Q: What does r2SCAN with HSE06 band edges give for Ar_i in polar orthorhombic zirconia (remark: the carriers may be the host's own; a lower state may be missing)?
A: The lowest stable defect charge state is -2 e.

Task: estimate the hybrid DFT (HSE06) result for Mn_Ge in ordered Ge0.25Si0.75 (space group P-4m2) (ordered alloy) (remark: this method missed its lab check).
Answer: lowest stable defect charge state -1 e

Task: estimate the hybrid DFT (HSE06) result for interstitial Mo in YAG (Y3Al5O12) (space group Ia-3d) (remark: a lower state may be missing; a further charge may be stable; this method missed its lab check).
Answer: lowest stable defect charge state 0.00 e

Q: What does r2SCAN+rVV10 with HSE06 band edges give for Mo_i in zinc-blende indium phosphide (remark: a lower state may be missing; a further charge may be stable)?
A: The lowest stable defect charge state is 0.00 e.

Task: estimate the DD-RSH-CAM result for Ir_Al in CuAu-ordered Ga0.5Al0.5As (space group P-4m2) (ordered alloy) (remark: a charge may not be stable).
Answer: lowest stable defect charge state -2 e

Q: What does hybrid DFT (HSE06) give for Li on Mo's site in 2H-MoS2 (space group P63/mmc) (remark: a lower state may be missing)?
A: The lowest stable defect charge state is -2 e.

Q: What does hybrid DFT (HSE06) give for S_O in B1 magnesium oxide (remark: a further charge may be stable)?
A: The lowest stable defect charge state is 0.00 e.

Q: What does hybrid DFT (HSE06) give for Ta_Al in Al7BN8 (space group Cm) (alloy with ordered site occupancy, 4b crystallographic site with 4 adjacent nitrogen atoms, 1.90 Å away on average) (remark: a charge may not be stable; the carriers may be the host's own; a further charge may be stable)?
A: The lowest stable defect charge state is -3 e.

Q: What does DD-RSH-CAM give for Mo_i in B20 ruthenium monosilicide (remark: a lower state may be missing; a further charge may be stable; this method missed its lab check)?
A: The lowest stable defect charge state is 0.00 e.

Q: What does r2SCAN with HSE06 band edges give for Mo_Al in alpha-aluminum fluoride (space group R-3c)?
A: The lowest stable defect charge state is -1 e.

Q: What does DD-RSH-CAM give for Cd_C in 4H-silicon carbide (Wyckoff 2b site, 4-fold coordinated by Si, mean neighbour distance 1.88 Å) (remark: a further charge may be stable; a charge may not be stable)?
A: The lowest stable defect charge state is -2 e.

Q: What does hybrid DFT (HSE06) give for Ti_Zr in ordered Hf0.5Zr0.5O2 (space group Cmmm) (remark: a charge may not be stable; the carriers may be the host's own; a further charge may be stable; this method missed its lab check)?
A: The lowest stable defect charge state is -2 e.